Computed values

amorphous InGaZnO_x (In/Ga/Zn molar ratio 1/2/1), O atom (bonded to 2 In, 1 Ga and 1 Zn; to 1 In, 1 Ga and 1 Zn without the defect; 2.42 Å from the defect) at an O vacancy holding two H (charge +2; as one H on metal and a hydroxyl; the missing O was bonded to 1 In, 2 Ga and 1 Zn; nearest metals Zn at 1.8 Å, In at 2.0 Å, Ga at 2.4 Å, Ga at 2.8 Å and Ga at 3.2 Å); LAK on r2SCAN geometries (remark: such values missed their lab check; a learned potential made the glass; includes a lasting rearrangement of the glass); NQCC C_Q for ¹⁷O: -2.62 MHz
amorphous Ga2O3, O atom (bonded to 3 Ga at 1.86 to 1.91 Å) (the lower in coupling of 2 such), defect-free, quenched sample 2; r2SCAN with semicore states (remark: such values missed their lab check; a learned potential made the glass); NQCC C_Q for ¹⁷O: 4.00 MHz
low-density a-InGaZnO4 model with ρ = 5.24 g·cm⁻³, O atom (bonded to 2 Ga and 1 Zn; to 1 In and 2 Ga without the defect; 2.89 Å from the defect) at interstitial H (charge -1; as a hydroxyl; nearest metals Zn at 2.5 Å, In at 2.5 Å, In at 2.6 Å, Zn at 2.6 Å and In at 3.6 Å); r2SCAN meta-GGA (remark: such values missed their lab check; a learned potential made the glass; metals trap two of the electrons, and in HSE06 such forms are almost never as stable as charge +1; includes a lasting rearrangement of the glass); NQCC C_Q for ¹⁷O: 5.36 MHz; asymmetry parameter of the nuclear quadrupole interaction: 0.18
amorphous Ga-Zn-O with Ga:Zn = 1:5, O atom (bonded to 1 Ga and 2 Zn at 1.83 to 1.92 Å), no defects, quench #2; r2SCAN meta-GGA (remark: such values missed their lab check; a learned potential made the glass); NQCC C_Q for ¹⁷O: 4.71 MHz; asymmetry parameter of the nuclear quadrupole interaction: 0.54
amorphous InGaZnO_x (In/Ga/Zn molar ratio 1/3/2), O atom (bonded to 3 Ga and 1 Zn at 1.86 to 2.38 Å), no defects, quench #3; HSE06 on r2SCAN geometries (remark: such values missed their lab check; a learned potential made the glass); NQCC C_Q for ¹⁷O: 3.48 MHz
amorphous In-Zn-O with In:Zn = 1:3, O atom (bonded to 1 In and 3 Zn at 1.96 to 2.18 Å), no defects, quench #1; r2SCAN meta-GGA (remark: such values missed their lab check; a learned potential made the glass; the sign means little, as η is near 1); NQCC C_Q for ¹⁷O: 1.60 MHz; asymmetry parameter of the nuclear quadrupole interaction: 0.90
amorphous In-Ga-Zn oxide (In:Ga:Zn = 3:1:2), O atom (bonded to 1 In and 3 Zn at 1.95 to 2.39 Å), defect-free, quenched sample 1; HSE06 on r2SCAN geometries (remark: such values missed their lab check; a learned potential made the glass; the sign means little, as η is near 1); NQCC C_Q for ¹⁷O: 3.14 MHz
amorphous InGaZnO_x (In/Ga/Zn molar ratio 3/1/1), O atom (bonded to 3 In and 1 Zn; 3.50 Å from the defect) at an O vacancy (charge 0; the missing O was bonded to 3 In; nearest metals In at 1.7 Å, In at 1.8 Å, In at 2.2 Å, In at 3.2 Å and Ga at 3.6 Å); HSE06 on r2SCAN geometries (remark: such values missed their lab check; a learned potential made the glass); NQCC C_Q for ¹⁷O: 3.47 MHz
amorphous In-Zn-O with In:Zn = 1:1, O atom (bonded to 3 In and 1 Zn; 3.63 Å from the defect) at an O vacancy holding two H (charge +2; as one H on metal and a hydroxyl; the missing O was bonded to 2 In and 1 Zn; nearest metals Zn at 1.9 Å, In at 2.0 Å, In at 2.3 Å, In at 3.2 Å and In at 3.4 Å); HSE06 on r2SCAN geometries (remark: such values missed their lab check; a learned potential made the glass); NQCC C_Q for ¹⁷O: 1.94 MHz
amorphous In-Zn-O with In:Zn = 1:2, O atom (bonded to 1 In and 3 Zn; 3.10 Å from the defect) at an O vacancy holding two H (charge 0; as two H on metals; the missing O was bonded to 2 In and 2 Zn; nearest metals Zn at 1.9 Å, In at 2.1 Å, In at 2.2 Å, Zn at 3.0 Å and Zn at 3.3 Å); r2SCAN meta-GGA (remark: such values missed their lab check; a learned potential made the glass); NQCC C_Q for ¹⁷O: 2.10 MHz; asymmetry parameter of the nuclear quadrupole interaction: 0.33
amorphous InGaZnO_x (In/Ga/Zn molar ratio 2/3/1), O atom (bonded to 1 In and 2 Ga; to 1 In, 2 Ga and 1 Zn without the defect; 2.48 Å from the defect) at an O vacancy (charge 0; the missing O was bonded to 2 In and 1 Ga; nearest metals In at 2.2 Å, In at 2.3 Å, Ga at 2.9 Å, In at 3.0 Å and Zn at 3.4 Å); HSE06 on r2SCAN geometries (remark: such values missed their lab check; a learned potential made the glass; it may ionize in a larger cell); NQCC C_Q for ¹⁷O: 3.30 MHz
amorphous InGaZnO_x (In/Ga/Zn molar ratio 4/2/3), O atom (bonded to 2 In, 1 Ga and 1 Zn at 1.91 to 2.26 Å), no defects, quench #1; HSE06 on r2SCAN geometries (remark: such values missed their lab check; a learned potential made the glass); NQCC C_Q for ¹⁷O: 3.10 MHz